DFT results

crystal, symmetry, case, method, remark, result
Hf2RuPdSb2, I-42d, -, HSE06, -, electronic dielectric constant 15.1; refractive index 3.88; birefringence δ 0.023; electronic zero-frequency reflectivity R(0) 0.348; electronic contribution to the polarizability 24.6 Å³ per formula unit
BiMnO(PO4), P-1, -, r2SCAN+U, -, frequency of the highest phonon mode 1098 cm^-1; highest LO phonon frequency at Γ 1098 cm^-1; first moment of the normalized phonon density of states 410 cm^-1; Debye temperature from the mean lattice vibrational frequency 786 K; largest phonon band gap 325 cm^-1; energy of zero-point lattice vibrations 76.2 meV/atom
sodium thiosulfate, P2_1/c, -, r²SCAN, without LO-TO splitting, top zone-centre optical mode 1161 cm^-1
HfTi2N4, Cmcm, -, HSE06 with spin–orbit coupling, -, electrical conductivity per relaxation time σ/τ of the undoped material at 300 K 7.3 ×10¹⁸ per Ω m s; electrical conductivity per relaxation time σ/τ of the undoped material at 600 K 9.4 ×10¹⁸ per Ω m s; electrical conductivity per relaxation time σ/τ of the undoped material at 900 K 12 ×10¹⁸ per Ω m s
CuSnF6, C2/c, at 300 K, r²SCAN, -, cubic-to-harmonic force ratio in percent at classical thermal displacements 20; four-phonon percentage of the total scattering rate of heat-carrying phonons 10; 100 × κC/(κP + κC) 15
Ba3Mo2O9, R-3c, electrons, r2SCAN with spin–orbit coupling, "The electrons are so heavy that they may hop rather than move in bands, which the calculation assumes", thermopower S with 1e+18 carriers/cm³ at 600 K -771 uV/K; thermopower S with 1e+19 carriers/cm³ at 600 K -573 uV/K; thermopower S with 1e+20 carriers/cm³ at 600 K -374 uV/K; thermopower S with 1e+21 carriers/cm³ at 600 K -174 uV/K
AgAuF5, P-1, -, r²SCAN, -, distance to the convex hull 0.0 meV/atom; atomisation energy per atom 2.79 eV/atom; calculated density 6.20 g cm⁻³
YMoN3, C2/c, electrons, r2SCAN with spin–orbit coupling, -, thermopower S with 1e+18 carriers/cm³ at 600 K -748 uV/K; thermopower S with 1e+19 carriers/cm³ at 600 K -550 uV/K; thermopower S with 1e+20 carriers/cm³ at 600 K -354 uV/K; thermopower S with 1e+21 carriers/cm³ at 600 K -170 uV/K
Al2SnTe, I-42d, -, r2SCAN+rVV10 and r2SCAN, -, maximum thickness-shear-mode (TSM) coupling coefficient k² 1.1 %; largest effective transverse piezoelectric coefficient of a clamped film 0.21 C/m2; highest piezoelectric harvester figure of merit 0.4 GPa
stannite-type Cu2CdGeTe4, -, electrons, HSE06 with spin–orbit coupling, -, maximum S²σ/τ at 300 K 4.5 ×10¹⁰ W/(m K² s); maximum S²σ/τ at 600 K 12 ×10¹⁰ W/(m K² s); maximum S²σ/τ at 900 K 21 ×10¹⁰ W/(m K² s)
Li6Nb2O7, P-1, -, r2SCAN with spin–orbit coupling, "The undoped crystal's own electrons and holes change the coefficient by 10 μV/K or more up to 10¹⁹ per cm³ at 600 K and up to 10²⁰ at 900 K, and the second set's often at heavier doping and lower temperature too. Those values hang on the gap, and on giving electrons and holes the same relaxation time. r2SCAN usually makes a gap too narrow. HSE06 gives these bands a gap of 1.28 eV", carrier concentration n = p in the undoped material at 300 K 1.8e+16 cm⁻³; carrier concentration n = p in the undoped material at 600 K 3.5e+18 cm⁻³; carrier concentration n = p in the undoped material at 900 K 2.7e+19 cm⁻³
tritin octafluoride, P2_1/c, electrons, r2SCAN with spin–orbit coupling, -, maximum S²σ/τ at 300 K 14 ×10¹⁰ W/(m K² s); maximum S²σ/τ at 600 K 33 ×10¹⁰ W/(m K² s); maximum S²σ/τ at 900 K 43 ×10¹⁰ W/(m K² s)